Calculated properties

According to PET-OMAD-S (machine-learned potential), YPd2Si2 (I4/mmm) has an atomic volume of 16.6 Å3/atom.

At the PBEsol level, 2H-silicon carbide (P6_3mc) (+1% biaxial strain parallel to (0001)) shows a cell length a of 3.106 Å, a c lattice constant of 5.037 Å, a density of 3.164 g/cm^3, a mean nearest-neighbour distance of 1.897 Å, a minimum distance from Si to its nearest neighbors of 1.897 Å and a d_max from Si to its first coordination shell of 1.899 Å. Measurements on unstrained SiC (2H wurtzite, P63mc) find a density of 3.2 g/cm³ (single crystal, X-ray density, X-ray diffraction). Measurements on unstrained SiC (α, hexagonal, P63mc) find a = 3.082, c = 5.039 Å.